formula & symmetry & method & remark & result \\
\hline
NbRu(101) deposited on AlP(110) & - & r2SCAN+rVV10 & this method failed a lab check: work of separation & work of separation (WoS) 2.80 J/m² \\
YPO₄(110) deposited on CuInO₂(011̄2), coincidence cell 2 & - & r2SCAN+rVV10 & - & work of separation (WoS) 0.802 J/m²; shortest interatomic distance across the interface 2.22 angstrom; interface dipole (ID) -0.00939 eV \\
TiO₂(100) [P4₂/mnm] on hexagonal Si₃N₄(112̄0), coincidence cell 3 & - & r2SCAN+rVV10 with HSE06 band edges & - & hole barrier from TiO₂ into Si₃N₄ -0.412 eV; electron barrier from Si₃N₄ into TiO₂ -2.83 eV \\
Ta₂Hf₂C₃ & R3̄m & DFT-r2SCAN & - & crystal density 13.73 g/cm^3; ΔE vs. competing phases 3 meV atom⁻¹; cohesive energy of the solid 8.27 eV/atom; N(EF) 0.22 per eV per atom \\
Ir(110) deposited on B₆P(011̄2) & - & r2SCAN+rVV10 & this method failed a lab check: work of separation & work of separation (WoS) 4.06 J/m² \\
GdScO₃(110) on WSe₂(0001) & - & r2SCAN+rVV10 with HSE06 band edges & 4f levels left out & hole barrier from GdScO₃ into WSe₂ -1.17 eV; electron barrier from WSe₂ into GdScO₃ 3.69 eV \\
P-31c Ti3O(0001) on Fd-3m Si(111) & - & r2SCAN+rVV10 with HSE06 band edges & this method failed a lab check: a barrier's change between two metals on one substrate & n-type Schottky barrier 0.337 eV; p-type Schottky barrier 0.779 eV \\
MgS(100) on Gd₂Ti₂O₇(100) & - & r2SCAN+rVV10 with HSE06 band edges & 4f levels left out & hole barrier from MgS into Gd₂Ti₂O₇ 3.03 eV; electron barrier from Gd₂Ti₂O₇ into MgS 2.38 eV \\
P-3m1 NiTe2(0001) on P63mc ZnO(0001)A & - & r2SCAN+rVV10 & this method failed a lab check: work of separation & work of separation (WoS) 0.927 J/m² \\
bcc W(100) deposited on WC(101̄0) & - & r2SCAN+rVV10 & - & work of separation (WoS) 5.87 J/m²; shortest interatomic distance across the interface 2.03 angstrom; CPD -1.08 eV \\
film of PdSi(011) on NaBr(100) & - & r2SCAN+rVV10 with HSE06 band edges & this method failed a lab check: a barrier's change between two metals on one substrate & n-type Schottky barrier 2.19 eV; p-type Schottky barrier 3.15 eV \\
1L-MoTe₂ in contact with Mg(0001) & - & r2SCAN+rVV10 & - & work of adhesion W_adh for rigid separation 0.371 J/m²; interface distance d 3.11 angstrom; contact work function 3.94 eV; VL shift on addition of the two-dimensional layer 0.236 eV \\
Fm-3m SrO(100) on I4/mmm BaO2(001), fit 2 & - & r2SCAN+rVV10 & - & work of separation (WoS) 0.444 J/m²; shortest interatomic distance across the interface 2.56 angstrom; interface dipole (ID) -0.0956 eV \\
Ru₂Mg₂Si & C2/c & DFT-r2SCAN & the crystal is unstable & −ΔE for reaction with Mg(s) 1.78 eV per Mg atom \\
Ir₂TaMg₂ & I4/mmm & DFT-r2SCAN & - & magnetic moment 0.00 μB per atom \\
CaTa on amorphous ZrO2 & - & r2SCAN with HSE06 band edges & a learned potential made the glass; doubtful & p-type Schottky barrier 4.35 eV \\
1L-PtTe₂ in contact with Ti(0001) & - & r2SCAN+rVV10 & the sheet didn't stay whole & work of adhesion W_adh for rigid separation 2.25 J/m²; interface distance d 2.38 angstrom; contact work function 4.67 eV; VL shift on addition of the two-dimensional layer 0.00271 eV \\
KBiS₂(101̄4) on MoSe₂(0001) & - & r2SCAN+rVV10 with HSE06 band edges & - & hole barrier from KBiS₂ into MoSe₂ 0.0589 eV; electron barrier from MoSe₂ into KBiS₂ 0.350 eV \\
GaP(110) on NdGaO₃(100) & - & r2SCAN+rVV10 with HSE06 band edges & 4f levels left out & hole barrier from GaP into NdGaO₃ 3.48 eV; electron barrier from NdGaO₃ into GaP 0.0197 eV \\
BaSnO₃(100) deposited on TeO₂(101) & - & r2SCAN+rVV10 & - & work of separation (WoS) 1.25 J/m²; shortest interatomic distance across the interface 2.03 angstrom; interface dipole (ID) -0.263 eV \\
monolayer ZrS3 on TiS2 & - & r2SCAN+rVV10 with HSE06 band edges & this method failed a lab check: a barrier's change between two contacts, against spectra & n-type Schottky barrier 1.15 eV; p-type Schottky barrier 0.873 eV \\
interface of GaAsSb (50% Sb) with AlAs on In₀.₀₁₂₅Al₀.₉₈₇₅As(001) & - & HSE06 + SOC & - & electron barrier from GaAs₀.₅Sb₀.₅ into AlAs -0.116 eV; hole barrier from GaAs₀.₅Sb₀.₅ into AlAs 1.24 eV; computed band gap of GaAs₀.₅Sb₀.₅ 0.863 eV; computed band gap of AlAs 1.98 eV \\
ZnGa₂O₄(110) deposited on AlGaAs₂(112) [zincblende (110)] & - & r2SCAN+rVV10 & - & work of separation (WoS) 1.45 J/m²; shortest interatomic distance across the interface 1.80 angstrom; interface dipole (ID) -0.00225 eV \\
a-Al₂O₃ with a Sb₃Al metal gate & - & r2SCAN with HSE06 band edges & a learned potential made the glass; doubtful & p-type Schottky barrier 4.07 eV \\